DFT results

crystal  space group  system  theory  remark  result  measured
chalcopyrite CuGaSe₂  No. 122  C-on-Se substitution (C_Se), 1-in-20 replacement  HSE06  -  calculated widest gap near the Fermi level 0.958 eV; calculated gap between filled and empty levels 0.324 eV  undoped CuGaSe2 (chalcopyrite, I-42d): band gap 1.7 eV
Co2Ni7  -  (11-20) film, about 8 Å thick ({211} on the underlying cubic axes), with Cu for the outermost Ni  PBEsol  -  mean distance to the nearest neighbour 2.404 Å; height between the outermost atoms 7.703 Å; distance from a replaced site to the nearest atom of the rest of the film 2.428 Å  -
tetragonal Rh₃Ni  No. 139  neutral vacancy on the Ni sublattice (V_Ni), 32 atoms/cell  PBEsol  -  density of states within about 0.4 eV of the Fermi level 1.468 states/eV per atom; spin polarisation near the Fermi level -4.00 %; net spin moment of the cell 4.723 μB; largest spin moment on one atom 0.600 μB  -
monoclinic CsRbHOCl(010)  No. 8  6.5 Å slab  r2SCAN  -  calculated band gap 3.19 eV  -
RhAu2Zn3  P4/mmm  (110) surface, 8.6 Å film  PBEsol  -  surface energy 1.33 J/m2  -
trigonal Ca₂Pd₆Sn(0001)  No. 164  17.9 Å slab  HSE06  -  calculated band gap 0.00 eV  -
trigonal Zr₃Ta₂AlC₂  No. 156  -  HISS  -  density of states within about 0.2 eV of the Fermi level 0.503 states/eV per atom  -
Ga2AlPSb2  Cm  -  r2SCAN  -  lattice constant a 7.226 Å; lattice constant b 12.55 Å; lattice constant c 4.175 Å  -
A15 Ta₃Au  -  Sn-on-Au substitution (Sn_Au), 1-in-16 replacement  r2SCAN  -  lattice constant a 5.214 Å; mean distance from the doped site to its 12 nearest neighbours 2.894 Å; change in volume per atom 0.289 %  -
monoclinic CsGaS₃  No. 14  -  HSE06  -  lattice constant a 7.826 Å; lattice constant b 12.72 Å; lattice constant c 6.554 Å  -
orthorhombic NbTe₅  No. 63  -  HSE06+D3(BJ)  doubtful: it includes the strain energy of another functional's geometry  formation energy -0.22 eV/atom  -
Zr4Co7Ge6  Im-3m  -  MS0  -  density of states within about 0.4 eV of the Fermi level 0.552 states/eV per atom  -
orthorhombic Ba₄GaTaO₈  No. 65  Rb-on-Ba substitution (Rb_Ba) (site 1 of 2), dopant: Rb, 25%  r2SCAN  -  lattice constant a 5.718 Å; lattice constant b 13.51 Å; lattice constant c 5.740 Å; mean distance from the doped site to its 9 nearest neighbours 2.874 Å; change in volume per atom 1.008 %  -
tetragonal Ba₂MgGa₃Al₄  No. 115  neutral vacancy on the Al sublattice (V_Al) (site 2 of 3), 30 atoms/cell  TASK  -  density of states within about 0.4 eV of the Fermi level 0.234 states/eV per atom  -
D024 TiPd₃  No. 194  Li-on-Pd substitution (Li_Pd) (site 2 of 2), 1-in-36 replacement  BEEF-vdW  -  density of states within about 0.4 eV of the Fermi level 0.701 states/eV per atom  -
monoclinic K₅AuCl₄(010)  No. 12  4.4 Å slab  HSE06  -  calculated smallest direct gap 4.042 eV  -
rhombohedral MgPb₃S₂Se₂  No. 160  -  HLE16  -  hole mass (harmonic mean over directions) 0.278 m_e  -
monoclinic Pd₃NiSi₄  No. 6  -  PBEsol  -  density of states within about 0.4 eV of the Fermi level 0.289 states/eV per atom  -
orthorhombic Ca₂MgSe₃(100)  No. 71  6.1 Å slab  PBEsol  -  surface energy 0.95 J/m2  -
Zr2Nb2CN3  R3m  -  PBEsol  -  lowest optical phonon at the zone centre (negative if imaginary) 124.4 cm⁻¹  -
monoclinic Ba₄Zn₂PNAs₂  No. 6  -  PBEsol+D3(BJ)  -  hole mass (harmonic mean over directions) 0.243 m_e  -
hexagonal Y₃Au₅(10-10)  No. 189  12.6 Å slab  N12  -  work function 3.18 eV  -
BaPdIn  P-62m  -  r2SCAN  -  lattice constant a 7.901 Å; lattice constant c 4.537 Å; density 7.282 g/cm³; mean distance to the nearest neighbour 3.080 Å; shortest distance between two atoms 2.914 Å  -
tetragonal ScTiCu₄In₂  No. 123  neutral vacancy on the In sublattice (V_In) (site 1 of 2), 32 atoms/cell  PBEsol  -  density of states within about 0.4 eV of the Fermi level 0.431 states/eV per atom  -
CdZn2Se3  -  neutral Zn-on-Cd antisite in a sheet, 36-atom cell, from the pure elements  r2SCAN+SOC  doubtful: it includes the strain energy of another functional's geometry  formation energy -0.31 eV  -
rhombohedral Fe₃Ir  No. 166  neutral vacancy on the Ir sublattice (V_Ir), supercell of 32 atoms, under iron-rich conditions  MACE-MPA-0 (machine-learned potential)  -  formation energy 1.67 eV  -
tetragonal PbTe₃  No. 129  -  HSE06  doubtful: it includes the strain energy of another functional's geometry  formation energy -0.10 eV/atom  -
tetragonal TaNb₈(100)  No. 139  4.9 Å slab  r2SCAN  doubtful  density of states within about 0.2 eV of the Fermi level 0.745 states/eV per atom  -
orthorhombic Sc₃RhGaAl₂Ge₂  No. 38  -  r2SCAN  -  elastic Debye temperature 489.6 K  -
rhombohedral Pd₆AuIn₈(11-20)  No. 148  7.8 Å slab  r2SCAN  -  surface energy 1.13 J/m2  -
tetragonal CrRh₂Co(100)  No. 139  3.7 Å slab  HSE06  -  density of states within about 0.2 eV of the Fermi level 0.450 states/eV per atom; spin polarisation near the Fermi level -12.50 %; largest spin moment on one atom 3.675 μB  -
rhombohedral ScAu₄Zn₂Al  No. 166  neutral vacancy on the Sc sublattice (V_Sc), 32 atoms/cell  r2SCAN  -  density of states within about 0.4 eV of the Fermi level 0.333 states/eV per atom  -